Calculated properties

LiY(CN2)2 in Pbcn by r²SCAN -> bulk modulus B 40 GPa
NaInSn2F8 in P2/m by r2SCAN+rVV10 -> valence band DOS mass 7.5 m_e, valence band effective density of states N<sub>v</sub> at 300 K 5.2e+20 cm⁻³, E(VB) − E(VB−1) 0.05 eV
Ga<sub>2</sub>Rh<sub>3</sub>Fe in P4/mmm by r²SCAN -> free-carrier plasma frequency 4.28 eV, r.m.s. Fermi speed 5.20 ×10⁵ m/s, ρλ 17.7 ×10⁻¹⁶ Ω m², minimum unscreened plasma frequency 3.73 eV, largest principal value of ω<sub>p</sub> 4.53 eV, ρλ along the most favorable axis 14.7 ×10⁻¹⁶ Ω m²
Ni2PtAl in P4/mmm by r²SCAN -> second-order elastic constant C<sub>11</sub> 302 GPa, second-order elastic constant C<sub>12</sub> 184 GPa, second-order elastic constant C<sub>13</sub> 162 GPa, second-order elastic constant C<sub>33</sub> 311 GPa, second-order elastic constant C<sub>44</sub> 144 GPa, second-order elastic constant C<sub>66</sub> 137 GPa
GaCo<sub>2</sub>La<sub>2</sub>C in Immm by r²SCAN -> magnitude of the Co quadrupole coupling constant 37.8 MHz, highest nuclear quadrupole resonance frequency of cobalt 7.35 MHz, main component V<sub>zz</sub> of the EFG tensor at Ga -11.3 ×10²¹ V/m², EFG asymmetry parameter η at the Ga site 0.45, magnitude of the Ga quadrupole coupling constant 46.7 MHz, highest nuclear quadrupole resonance frequency of gallium 24.1 MHz
Ta10Ge6C in P-31m by r²SCAN -> bare conduction-electron plasma energy E<sub>p</sub> 3.39 eV, lowest unscreened intraband plasma energy over electric-field directions 3.28 eV, lowest-energy plasmon 20.82 eV, solar absorptance of an opaque sample 42 %, luminous transmittance T<sub>lum</sub> for a 10 nm thin film 20 %, width of the hyperbolic frequency range 0.00 eV
Ba2In15Bi2 in R-3m by r²SCAN -> interband contribution to ε<sub>2</sub> at 0.5 eV 163, interband contribution to ε<sub>2</sub> at 0.75 eV 106, interband contribution to ε<sub>2</sub> at 1 eV 70, interband contribution to ε<sub>2</sub> at 1.25 eV 53, interband contribution to ε<sub>2</sub> at 1.5 eV 38, interband contribution to ε<sub>2</sub> at 2 eV 24
T′-phase CuEu<sub>2</sub>O<sub>4</sub> by r2SCAN+U -> ⟨q<sub>Bader</sub>⟩(Eu) 2.05 e, ⟨q<sub>Bader</sub>⟩(Cu) 1.06 e, ⟨q<sub>Bader</sub>⟩(O) -1.29 e
Bi<sub>5</sub>Ti<sub>3</sub>Na in P6/mmm by r2SCAN+rVV10 -> main component V<sub>zz</sub> of the EFG tensor at Na 0.11 ×10²¹ V/m², EFG asymmetry parameter η at the Na site 0.00, magnitude of the Na quadrupole coupling constant 0.284 MHz, highest nuclear quadrupole resonance frequency of sodium 0.142 MHz, main component V<sub>zz</sub> of the EFG tensor at Ti -6.03 ×10²¹ V/m², EFG asymmetry parameter η at the Ti site 0.48
Cd2TeSe in P3m1 by r2SCAN+rVV10 -> ⟨q<sub>Bader</sub>⟩(Cd) 0.71 e, ⟨q<sub>Bader</sub>⟩(Te) -0.61 e, ⟨q<sub>Bader</sub>⟩(Se) -0.82 e
TiSr<sub>3</sub>Ge<sub>2</sub>O<sub>9</sub> in P-3m1 by r²SCAN -> ⟨q<sub>Bader</sub>⟩(Sr) 1.62 e, ⟨q<sub>Bader</sub>⟩(Ti) 2.33 e, ⟨q<sub>Bader</sub>⟩(Ge) 2.56 e, ⟨q<sub>Bader</sub>⟩(O) -1.37 e
SnCoLa<sub>2</sub>O<sub>6</sub> in C2/m by r2SCAN+U -> ⟨q<sub>Bader</sub>⟩(La) 2.15 e, ⟨q<sub>Bader</sub>⟩(Co) 1.41 e, ⟨q<sub>Bader</sub>⟩(Sn) 2.52 e, ⟨q<sub>Bader</sub>⟩(O) -1.37 e
SnHfSb in P4/nmm, 119Sn Mössbauer spectroscopy by r²SCAN -> Sn isomer shift δ (vs. CaSnO<sub>3</sub> or SnO<sub>2</sub>) 1.85 mm/s, Mössbauer quadrupole splitting of tin 1.60 mm/s, main component V<sub>zz</sub> of the EFG tensor at Sn -19.3 ×10²¹ V/m², EFG asymmetry parameter η at the Sn site 0.00
Sr4Fe4O11 in Pnnm by r2SCAN+U -> formation energy -2.30 eV per atom
GaCu<sub>3</sub>Sc<sub>2</sub> in Fmmm by r²SCAN -> interband contribution to ε<sub>2</sub> at 0.5 eV 87, interband contribution to ε<sub>2</sub> at 0.75 eV 57, interband contribution to ε<sub>2</sub> at 1 eV 32, interband contribution to ε<sub>2</sub> at 1.25 eV 19, interband contribution to ε<sub>2</sub> at 1.5 eV 18, interband contribution to ε<sub>2</sub> at 2 eV 11
Ru<sub>2</sub>MnHf in P4/mmm by r²SCAN -> saturation magnetic polarisation J<sub>s</sub> 0.65 T, P(E<sub>F</sub>) 53 %
AcIF<sub>2</sub> in P-3m1 by r2SCAN+rVV10 -> E<sub>hull</sub> 0.0 meV atom⁻¹, cohesive energy 5.50 eV per atom, volumetric mass density 6.79 g cm⁻³, E<sub>form</sub> (SOC) -3.720 eV per atom
Ba6Ga2Bi in Immm by r²SCAN -> computed band gap in the presence of spin-orbit coupling 0.00 eV
HgLa<sub>2</sub>S<sub>4</sub> in C2/m by r2SCAN+rVV10 -> electron DOS effective mass 1.6 m_e, conduction-band effective DOS at 300 K 5.2e+19 cm⁻³, gap to the next-higher conduction band 0.68 eV, hole effective mass m<sub>h</sub>* 2.3 m_e, valence band DOS mass 5.4 m_e, valence band effective density of states N<sub>v</sub> at 300 K 3.2e+20 cm⁻³
La3Ir4Ge4 in Immm by r²SCAN -> bulk modulus B 134 GPa
ScHf3Zr2 in P-62m by r²SCAN -> product of resistivity and electron mean free path along the least favourable axis 22.4 ×10⁻¹⁶ Ω m²
AuInO2 in P63/mmc by r²SCAN -> Pugh ratio (K/G) 3.91, longitudinal sound velocity 4.41 km/s, speed of sound (transverse waves) 1.93 km/s, Debye sound velocity v<sub>D</sub> 2.18 km/s, Debye characteristic temperature 264 K, glass limit of κ<sub>lat</sub> 0.76 W/(m K)
Al<sub>3</sub>FeYb<sub>2</sub> in R-3m by r²SCAN -> DOS(E<sub>F</sub>) (with SOC) 1.52 per eV per atom
LiPrS<sub>2</sub>O<sub>8</sub> in P2<sub>1</sub>/c by r²SCAN -> electron DOS effective mass 4.6 m_e, conduction-band effective DOS at 300 K 2.5e+20 cm⁻³, gap to the next-higher conduction band 0.00 eV, hole effective mass m<sub>h</sub>* 9.7 m_e, valence band DOS mass 6.0 m_e, valence band effective density of states N<sub>v</sub> at 300 K 3.7e+20 cm⁻³
LaTlP<sub>2</sub>Se<sub>6</sub> in P2<sub>1</sub>/c by r2SCAN+rVV10 -> average volume per atom 26.8 A^3/atom
UCrF<sub>6</sub> in C2/m by r2SCAN+U -> main component V<sub>zz</sub> of the EFG tensor at Cr -6.48 ×10²¹ V/m², EFG asymmetry parameter η at the Cr site 0.01, magnitude of the Cr quadrupole coupling constant 23.5 MHz, highest nuclear quadrupole resonance frequency of chromium 11.7 MHz
Zr3CoIr2Al3 in P-62m by r²SCAN -> second-order elastic constant C<sub>11</sub> 250 GPa, second-order elastic constant C<sub>12</sub> 107 GPa, second-order elastic constant C<sub>13</sub> 149 GPa, second-order elastic constant C<sub>33</sub> 189 GPa, second-order elastic constant C<sub>44</sub> 97.4 GPa
C<sub>14</sub>H<sub>10</sub>O<sub>10</sub> in P-1 by r2SCAN+rVV10 -> E<sub>hull</sub> 151 meV atom⁻¹, cohesive energy 5.32 eV per atom, volumetric mass density 1.90 g cm⁻³
Pt<sub>6</sub>MoTa in Pmm2 by r²SCAN -> reflectance trough wavelength 550 nm, dip reflectance 56 %
V<sub>2</sub>PtTe<sub>6</sub> in C2/m by r2SCAN+rVV10 -> maximum spin moment within an atomic sphere 1.79 μ_B
PdMgCuF<sub>6</sub> in P4<sub>2</sub>nm by r2SCAN+U -> shortest Cu–F bond length 1.94 Å, shortest Mg–F bond length 1.96 Å, shortest Pd–F bond length 2.11 Å
rhombohedral Cr<sub>2</sub>Se<sub>3</sub> by r²SCAN -> solar absorptance of an opaque sample 63 %, luminous transmittance T<sub>lum</sub> for a 10 nm thin film 38 %, width of the hyperbolic frequency range 0.00 eV, average imaginary part of the interband relative permittivity (800–2500 nm) 10